Computed values

compound; case; theory; remark; result
bare wurtzite ZnO(10-10); "Si atom (in SiH3; bonded to 3 H, and to O of the surface) of reacted SiH4 (split into SiH3 (on O) and H (on Zn)), coverage 0.75 per nm²"; r²SCAN ΔSCF on r²SCAN+rVV10 geometries; "not checked against measurements; other products may be lower"; "core-level Si 2p3/2 binding-energy shift (relative to Si bonded to 4 H in gaseous SiH4) -0.40 eV; initial-state part of the Si 2p3/2 shift (relative to Si bonded to 4 H in gaseous SiH4) 1.33 eV; final-state (screening) part of the Si 2p3/2 shift (relative to Si bonded to 4 H in gaseous SiH4) -1.73 eV"
silicon (100) surface (2×1) whose dimers each carry one hydrogen atom and one OH group, with all the groups on the same side of the row; "Si atom (in Cl2Si; bonded to 2 Cl, and to O and Si of the surface) of reacted SiCl2 (turned into Cl2HOSi (with OH from the slab, on Si)), coverage 0.85 per nm²"; PBEsol ΔSCF on r²SCAN+rVV10 geometries; "not checked against measurements; the surface is metastable, as it has a lower form; other products may be lower"; core-level Si 2p3/2 binding-energy shift (relative to Si bonded to 2 Cl in gaseous SiCl2) -2.87 eV
gaseous silicon tetrachloride (SiCl4); Si atom (bonded to 4 Cl), isolated molecule; CCSD(T) with a fixed core hole on r²SCAN+rVV10 geometries; -; core-level Si 2p3/2 binding-energy shift (relative to Si bonded to 4 H in gaseous SiH4) 2.99 eV
clean (110) surface of GaAs; "Si atom (bonded to N and 3 C; one of 2 alike) of intact adsorbed SiMe3(NHSiMe3), coverage 0.74 per nm²"; PBEsol ΔSCF on r²SCAN+rVV10 geometries; not checked against measurements; core-level Si 2p3/2 binding-energy shift (relative to Si bonded to N and 3 C in gaseous SiMe3(NHSiMe3)) 0.22 eV
amine-functionalized monoclinic HfO2(001) bearing 3.8 bridging NH2 and 3.8 bridging OH groups per square nanometer; Si atom (bonded to 4 F, and to O of the surface) of intact adsorbed SiF4, coverage 0.95 per nm²; r²SCAN ΔSCF on r²SCAN+rVV10 geometries; "not checked against measurements; the surface is metastable, as it has a lower form"; "core-level Si 2p3/2 binding-energy shift (relative to Si bonded to 4 F in gaseous SiF4) -3.76 eV; initial-state part of the Si 2p3/2 shift (relative to Si bonded to 4 F in gaseous SiF4) -1.72 eV; final-state (screening) part of the Si 2p3/2 shift (relative to Si bonded to 4 F in gaseous SiF4) -2.04 eV"
hydroxylated anatase TiO2(001) at a terminal OH coverage of 4.7 nm⁻²; Si atom (bonded to H and 3 Cl, and to O of the surface) of intact adsorbed SiHCl3, coverage 0.78 per nm²; HSE06 ΔSCF on r²SCAN+rVV10 geometries; "not checked against measurements; the real surface's full reconstruction is left out"; core-level Si 2p3/2 binding-energy shift (relative to Si bonded to H and 3 Cl in gaseous SiHCl3) -1.35 eV
bare, unpassivated NiSi(010) (space group No. 62, Pnma setting, b shortest); Si atom (bonded to 3 H and N, and to 2 Ni of the surface) of intact adsorbed SiH3(NEt2), coverage 0.89 per nm²; PBEsol ΔSCF on r²SCAN+rVV10 geometries; "not checked against measurements; the thin slab distorts; the surface is metastable, as it has a lower form"; core-level Si 2p3/2 binding-energy shift (relative to Si bonded to 3 H and N in gaseous SiH3(NEt2), after adding the adsorbate-free surface's work function) -0.79 eV
pristine aluminum (111) substrate; Si atom (bonded to 2 H and 2 I, and to Al of the surface) of intact adsorbed SiH2I2, coverage 0.91 per nm²; RPBE ΔSCF on r²SCAN+rVV10 geometries; not checked against measurements; core-level Si 2p3/2 binding-energy shift (relative to Si bonded to 2 H and 2 I in gaseous SiH2I2, after adding the adsorbate-free surface's work function) -3.89 eV
clean (111) surface of Cu2O; "Si atom (in SiH3; bonded to 3 H, and to O and 2 Cu of the surface) of reacted Si2H6 (split into SiH3 (on Cu and O) and SiH3 (on Cu)), coverage 0.81 per nm²"; PBEsol ΔSCF on r²SCAN+rVV10 geometries; "not checked against measurements; another termination may be more stable; the surface is metastable, as it has a lower form; includes a rearrangement of the slab; other products may be lower"; core-level Si 2p3/2 binding-energy shift (relative to Si bonded to 3 H and Si in gaseous Si2H6) -0.07 eV
bare β-Si3N4(0001); "Si atom (bonded to 3 C and N; Si-C 1.85 to 1.89 Å, Si-N 1.89 Å) of intact adsorbed SiMe3(NHSiMe3), coverage 0.67 per nm²"; PBEsol ΔSCF on r²SCAN+rVV10 geometries; "not checked against measurements; the surface is metastable, as it has a lower form; at best metastable, as a reacted form is lower"; core-level Si 2p3/2 binding-energy shift (relative to Si bonded to N and 3 C in gaseous SiMe3(NHSiMe3)) 1.35 eV